First-principles data

compound & space group & case & theory & result \\
\hline
PbYAgS2Se & Cmcm, No. 63 & - & r2SCAN & direction-averaged hole mass mh (harmonic mean) 2.111 m_0 \\
Hg3S2Se & Cmc21 & - & LDA & calculated bandgap 0.00 eV \\
Y3PdAg2 & P4/mmm & - & PET-OMat-S (machine-learned potential) & lowest ω_opt(Γ) (< 0 if imaginary) 56.12 1/cm \\
BaRaSe2 & Pmmm, No. 47 & superlattice period 3 + 3 & r2SCAN & crystal density 5.631 g/cm3; mean distance to the closest neighbouring atom 3.348 Å; unit-cell parameter a 4.767 Å; b-axis length 6.754 Å; unit-cell parameter c 14.32 Å; average distance from Ra to its 6 nearest neighbors 3.400 Å \\